Simulation summary

beta-NH$_4$CH$_2$O$_2$N by r²SCAN+rVV10 => first-neighbor distance r(H–N) 1.01 angstrom, first-neighbor distance r(C–O) 1.27 angstrom
CaPdCuGa in No. 160 by r²SCAN => interband ε$_2$ at 3 eV 5.1, interband ε$_2$ at 5 eV 5.4
HgH in No. 70 by r²SCAN+rVV10 => 5d-projected local density of states at the Fermi level per eV per mercury atom 0.002, 1s-projected local density of states at the Fermi level per eV per hydrogen atom 0.002
SrCF in No. 12 by r²SCAN => DOS effective mass m$_d$* of the conduction band 1.7 m_e, effective density of states for electrons at T = 300 K 5.6e+19 cm^-3, ΔE to next CB 1.98 eV, m$_h$* 15 m_e, valence-band density-of-states effective mass 13 m_e, valence band effective density of states N$_v$ at 300 K 1.2e+21 cm^-3
Zr3BSe2 in Fddd by r²SCAN => first-neighbor distance r(Zr–B) 2.40 angstrom, first-neighbor distance r(Zr–Se) 2.68 angstrom
TaPtCu in No. 44 by r²SCAN => spectral reflectance R(λ) at 450 nm 48 %, spectral reflectance R(λ) at 550 nm 47 %, spectral reflectance R(λ) at 633 nm 52 %, spectral reflectance R(λ) at 650 nm 53 %
Na$_3$Cu$_3$As$_2$ in No. 166 by r²SCAN => m$_h$ (∥ ab) 0.51 m_e, hole effective mass along the c axis 1.7 m_e
Ti$_6$Sn$_2$Si in No. 189 by r²SCAN => ε′(633 nm) -0.45, imaginary part of the dielectric function at 633 nm 13
Hf$_2$GeSb in No. 160 by r²SCAN => average atomic basin volume of hafnium from Bader analysis 15.6 Å3, average atomic basin volume of germanium from Bader analysis 25.6 Å3, average atomic basin volume of antimony from Bader analysis 31.4 Å3
RbNaSeO4 in P63 by r²SCAN => E$_f$ -1.49 eV atom⁻¹
CuFeS$_4$ in No. 10 by r²SCAN => Bader partial charge averaged over Cu sites 0.67 e, Bader partial charge averaged over Fe sites 0.85 e, Bader partial charge averaged over S sites -0.38 e
Tl$_4$Sb$_2$O$_5$ in No. 8 by r²SCAN => electron effective mass m$_e$* along the b direction 0.49 m_e, electron mass 19° off the [10−1] direction 0.76 m_e, electron mass 5° off the [101] direction 1.2 m_e
VPN$_3$ in No. 38 by r²SCAN => first-neighbor distance r(P–N) 1.61 angstrom, first-neighbor distance r(V–N) 1.93 angstrom
Y$_{12}$Co$_6$Au in No. 204 by r²SCAN => local magnetic moment on Y 0.15 μ_B, local magnetic moment on Co -0.92 μ_B, local magnetic moment on Au 0.16 μ_B
NbFeB4 in P6/mmm by r²SCAN => worst-axis resistivity scaling figure of merit ρ$_0$ × λ 18.8 ×10⁻¹⁶ Ω m²
Sc$_2$Ni$_3$IrSn$_4$ in No. 115 by r²SCAN => number of 3d electrons per scandium atom in filled states 1.8, normalized first moment of the occupied Sc 3d projected density of states about E$_F$ -1.79 eV, number of 3d electrons per nickel atom in filled states 9.0, normalized first moment of the occupied Ni 3d projected density of states about E$_F$ -2.01 eV, number of 5d electrons per iridium atom in filled states 8.2, normalized first moment of the occupied Ir 5d projected density of states about E$_F$ -2.85 eV